Calculated properties

an independent-particle absorption spectrum (r2SCAN, shifted to HSE06's gap) gives KCO (I4/mmm) a photon energy at which absorption reaches 1 per μm of 4.12 eV, an electronic permittivity by independent particles of 2.87, a Abbe number of 31.3, a spread of the onset of absorption between polarisations of 2.14 eV and a calculated height of the onset of absorption above the band gap of 0.50 eV.
r2SCAN+rVV10 with independent particles and r2SCAN+rVV10's gap, where absorption reaches 1 per μm predicts that Cs2AuSb (Cmcm) (remark: by direct transitions alone, 0.27 eV above the indirect gap) has a photon energy at which absorption reaches 1 per μm of 1.52 eV.
r2SCAN with independent particles and r2SCAN's gap, where absorption reaches 1 per μm gives Ca4N2S (Fd-3m) (gap: own, wavelength: 589, thickness: 500) (remark: 0.94 eV above the gap) a photon energy at which absorption reaches 1 per μm of 2.87 eV.
Measurements on WO3 (P21/c) find an electronic permittivity of 5 (300 K). an independent-particle absorption spectrum (r2SCAN+D4, shifted to HSE06's gap) gives tetragonal WO3 (P4/nmm) a photon energy at which absorption reaches 1 per μm of 2.86 eV, an electronic permittivity by independent particles of 5.47, a spread of the onset of absorption between polarisations of 1.36 eV, an absorption coefficient at 350 nm of 18.24 per μm and a calculated height of the onset of absorption above the band gap of 1.12 eV.
r2SCAN with independent particles and HSE06's gap, where absorption reaches 1 per μm gives MgCdSi2Se6 (C2) (remark: by direct transitions alone, 0.27 eV above the indirect gap) a photon energy at which absorption reaches 1 per μm of 3.46 eV.
r2SCAN with independent particles and HSE06's gap, where absorption reaches 1 per μm gives Li7SbS6 (R3) (remark: 0.63 eV above the gap) a photon energy at which absorption reaches 1 per μm of 2.44 eV.
an independent-particle absorption spectrum (r2SCAN, shifted to HSE06's gap) gives thortveitite-type Mg2As2O7 (C2/m) a photon energy at which absorption reaches 1 per μm of 5.58 eV, an electronic permittivity by independent particles of 2.90, a Abbe number of 56.1, a spread of the onset of absorption between polarisations of 0.76 eV and a calculated height of the onset of absorption above the band gap of 0.06 eV.
an independent-particle absorption spectrum (r2SCAN, shifted to G0W0's gap) predicts that Ba2TiSnO6 (P4mm) (remark: by direct transitions alone, 0.80 eV above the indirect gap) has a photon energy at which absorption reaches 1 per μm of 5.30 eV.
r2SCAN+rVV10 with independent particles and HSE06's gap, where absorption reaches 1 per μm gives AsPSe3 (R3m) (remark: by direct transitions alone, 0.14 eV above the indirect gap) a photon energy at which absorption reaches 1 per μm of 0.84 eV.
r2SCAN+rVV10 with independent particles and HSE06's gap, where absorption reaches 1 per μm predicts that CsAg3S2 (C2/m) has a photon energy at which absorption reaches 1 per μm of 1.37 eV.
r2SCAN with independent particles and HSE06's gap, where absorption reaches 1 per μm predicts that Na7SbS6 (R3) (remark: 0.59 eV above the gap) has a photon energy at which absorption reaches 1 per μm of 2.31 eV.
r2SCAN+rVV10 with independent particles and HSE06's gap, where absorption reaches 1 per μm predicts that CdInCl3 (Pnma) (remark: by direct transitions alone, 0.16 eV above the indirect gap) has a photon energy at which absorption reaches 1 per μm of 3.08 eV.
r2SCAN+rVV10 with independent particles and r2SCAN+rVV10's gap, where absorption reaches 1 per μm predicts that CsYCdSe3 (Cmcm) (gap: own, wavelength: 589, thickness: 500) has a photon energy at which absorption reaches 1 per μm of 2.77 eV.
an independent-particle absorption spectrum (r2SCAN, shifted to HSE06's gap) predicts that HgV2O6 (C2/m) (remark: by direct transitions alone, 0.11 eV above the indirect gap) has a photon energy at which absorption reaches 1 per μm of 3.97 eV.
r2SCAN+rVV10 with independent particles and HSE06's gap, where absorption reaches 1 per μm predicts that BaSr4O5 (I4/mmm) (remark: 0.62 eV above the gap) has a photon energy at which absorption reaches 1 per μm of 4.23 eV.
r2SCAN+rVV10 with independent particles and HSE06's gap, where absorption reaches 1 per μm gives LiCuZrS3 (Cmc21) (gap: HSE06, wavelength: 589, thickness: 500) a photon energy at which absorption reaches 1 per μm of 1.45 eV.
r2SCAN+rVV10 with independent particles and r2SCAN+rVV10's gap, where absorption reaches 1 per μm gives K2CuP (Cmcm) (gap: own, wavelength: 589, thickness: 500) (remark: by direct transitions alone, 0.33 eV above the indirect gap) a photon energy at which absorption reaches 1 per μm of 1.62 eV.
r2SCAN+rVV10 with independent particles and HSE06's gap, where absorption reaches 1 per μm predicts that Rb2LiScCl6 (Fm-3m) has a photon energy at which absorption reaches 1 per μm of 5.46 eV.
an independent-particle absorption spectrum (r2SCAN+D4, shifted to HSE06's gap) gives SbSeBr (Pnma) (remark: by direct transitions alone, 0.35 eV above the indirect gap) a photon energy at which absorption reaches 1 per μm of 2.27 eV.
an independent-particle absorption spectrum (r2SCAN, shifted to HSE06's gap) predicts that CsKSn2P2 (P63/mmc) has a photon energy at which absorption reaches 1 per μm of 1.23 eV, an electronic permittivity by independent particles of 8.52 and a calculated height of the onset of absorption above the band gap of 0.24 eV.
r2SCAN with independent particles and HSE06's gap, where absorption reaches 1 per μm predicts that senarmontite (Sb2O3) (remark: by direct transitions alone, 0.17 eV above the indirect gap) has a photon energy at which absorption reaches 1 per μm of 4.51 eV.
r2SCAN+rVV10 with independent particles and HSE06's gap, where absorption reaches 1 per μm gives BCN (Imm2) a photon energy at which absorption reaches 1 per μm of 1.22 eV.
an independent-particle absorption spectrum (r2SCAN, shifted to HSE06's gap) gives K4ZnAs2 (R-3m) (remark: by direct transitions alone, 0.72 eV above the indirect gap) a photon energy at which absorption reaches 1 per μm of 2.09 eV.
r2SCAN with independent particles and r2SCAN's gap, where absorption reaches 1 per μm gives Ca(SCN)2 (C2/c) (gap: own, wavelength: 589, thickness: 500) (remark: by direct transitions alone, 0.28 eV above the indirect gap) a photon energy at which absorption reaches 1 per μm of 4.10 eV.